{"formula": "TaWS3Te", "sg": "P3m1", "case": "neutral tungsten self-interstitial (W(i)), supercell of 24 atoms", "xc": "GGA-PBE", "average DOS within approximately ±0.4 eV of the Fermi level [states/eV per atom]": 0.355}
{"formula": "LiNi2Tl", "sg": "P63/mmc", "case": "lithium-site silver (AgLi), sublattice concentration 1/6", "xc": "GGA-PBE", "average DOS within approximately ±0.4 eV of the Fermi level [states/eV per atom]": 0.724}
{"formula": "CrMo3C2N2", "sg": "P-3m1", "case": "nitrogen-site sulfur (SN), sublattice concentration 1/8", "xc": "LAK", "remark": "doubtful", "average DOS within approximately ±0.4 eV of the Fermi level [states/eV per atom]": 0.346}
{"formula": "Nb2CN", "sg": "Pmm2", "case": "neutral H interstitial, 32-atom cell", "xc": "GGA-PBE", "average DOS within approximately ±0.4 eV of the Fermi level [states/eV per atom]": 0.473}
{"formula": "CdSn3O4", "case": "tin-site silver (AgSn) (site 2 of 2) in a sheet, doped with 8.33% silver", "xc": "PBE+D3", "average DOS within approximately ±0.4 eV of the Fermi level [states/eV per atom]": 0.170}
{"formula": "B1 VC", "xc": "revTPSS", "average DOS within approximately ±0.4 eV of the Fermi level [states/eV per atom]": 0.537}
{"formula": "Co4NiSi10", "sg": "P-1", "case": "cobalt-site gold (AuCo) (site 2 of 2), sublattice concentration 1/8", "xc": "GGA-PBEsol", "average DOS within approximately ±0.4 eV of the Fermi level [states/eV per atom]": 0.244}
{"formula": "ordered Hf0.5Ti0.5C", "sg": "R-3m", "case": "neutral hafnium vacancy (VHf), supercell of 28 atoms", "xc": "r²SCAN", "average DOS within approximately ±0.4 eV of the Fermi level [states/eV per atom]": 0.268}
{"formula": "Ru3HgC", "sg": "R-3m", "xc": "GGA-PBE", "remark": "doubtful", "average DOS within approximately ±0.4 eV of the Fermi level [states/eV per atom]": 1.156, "spin polarisation of the electronic states near the Fermi level [%]": -4.04}
{"formula": "MnFeCo3Ni3", "sg": "P4mm", "case": "Pd substituting for Ni (next to 4 Co, 4 Fe and 4 Ni), 8.33% Pd", "xc": "GGA-PBEsol", "average DOS within approximately ±0.4 eV of the Fermi level [states/eV per atom]": 1.241, "spin polarisation of the electronic states near the Fermi level [%]": -3.81, "total spin moment ms of the cell [μB]": 43.21, "maximum site-projected spin moment [μB]": 2.694}
{"formula": "WGeSi", "sg": "P4/mmm", "xc": "GGA-PBEsol", "average DOS within approximately ±0.4 eV of the Fermi level [states/eV per atom]": 0.204}
{"formula": "ordered SnS0.75SeTe0.25", "sg": "P3m1", "case": "sulfur-site arsenic (AsS) (site 2 of 3), doped with 11.1% arsenic", "xc": "r2SCAN+rVV10", "average DOS within approximately ±0.4 eV of the Fermi level [states/eV per atom]": 0.245}